SOGGA run on Ir2PtGe4 (space group C2/m) finished: density of states within about 0.2 eV of the Fermi level = 0.276 states/eV per atom